Benchmark for spinel Co2TiO4 (Fd-3m)

Formation energy: calculated: HSE -2.227 eV/atom; r2SCAN+U+rVV10 -2.114 eV/atom; r2SCAN+U -2.128 eV/atom; GGA-PBEsol -1.728 eV/atom; r²SCAN -2.059 eV/atom; r2SCAN+rVV10 -2.085 eV/atom | lab: -1447 kJ/mol, or -2.1428 eV/atom (formation enthalpy, 298 K)
Longitudinal speed of sound: calculated: GGA-PBEsol 7.126 km/s; PET-OMat-S (machine-learned potential) 6.964 km/s | lab: 6.97 km/s (spinel, polycrystal)
Transverse speed of sound: calculated: GGA-PBEsol 3.134 km/s; PET-OMat-S (machine-learned potential) 3.433 km/s | lab: 3.56 km/s (spinel, polycrystal)